## Nb₅Pd (P4/mmm)
WC results
density of states within about 0.4 eV of the Fermi level: 1.062 states/eV per atom

## Ti₂In₂N (R3̄m)
r²SCAN results
density of states within about 0.4 eV of the Fermi level: 0.507 states/eV per atom

## U₂CuNiP₄ (P2₁/m), SL with (m, n) = (2, 2)
GGA-PBEsol results
density of states within about 0.4 eV of the Fermi level: 1.318 states/eV per atom
spin polarisation near the Fermi level: 60.56 %
largest spin moment on one atom: 1.404 μB

## PuGaSn (P6/mmm), SL with (m, n) = (1, 1)
r²SCAN results
density of states within about 0.4 eV of the Fermi level: 1.144 states/eV per atom
spin polarisation near the Fermi level: 61.27 %
largest spin moment on one atom: 5.468 μB

## TaIr₂ (Cmmm)
SG4 results
density of states within about 0.4 eV of the Fermi level: 0.499 states/eV per atom

## CdTe (cadmium telluride) (P6₃/mmc)
HSE06 results
density of states within about 0.4 eV of the Fermi level: 0.217 states/eV per atom

## Co₆NiPt (P4/mmm), SL with (m, n) = (1, 1)
HSE12 results
density of states within about 0.4 eV of the Fermi level: 0.369 states/eV per atom
spin polarisation near the Fermi level: -49.05 %
largest spin moment on one atom: 2.145 μB

## NbRu₃ (P6₃/mmc)
MVS results
density of states within about 0.4 eV of the Fermi level: 1.141 states/eV per atom

## Zr₄Co₄NiPd (Pmmm), SL with (m, n) = (1, 1)
LDA results
density of states within about 0.4 eV of the Fermi level: 1.062 states/eV per atom

## Sc₄Hf₂TlIn (P4/mmm), SL with (m, n) = (3, 3)
r²SCAN results
density of states within about 0.4 eV of the Fermi level: 0.945 states/eV per atom

## Zr₂Nb₂AlGa (P4mm), SL with (m, n) = (1, 1)
PBEsol+SOC results
density of states within about 0.4 eV of the Fermi level: 0.865 states/eV per atom

## CoAgPtNiAl₄ (Pmm2), SL with (m, n) = (2, 2)
MGGAC results
density of states within about 0.4 eV of the Fermi level: 0.370 states/eV per atom

## CrCo₂Ru (I4̄m2)
r²SCAN results
density of states within about 0.4 eV of the Fermi level: 1.282 states/eV per atom

## Ti₂Pt₂CuPdAu₂ (P4̄m2), SL with (m, n) = (2, 2)
GGA-PBEsol results
density of states within about 0.4 eV of the Fermi level: 0.609 states/eV per atom

## Ir2PtNi (I-4m2)
AM05 results
density of states within about 0.4 eV of the Fermi level: 1.180 states/eV per atom

## Zr₂Sn₂S₅Se₂Te (P3m1), SL with (m, n) = (4, 4)
r2SCAN+D3(BJ) results
density of states within about 0.4 eV of the Fermi level: 0.155 states/eV per atom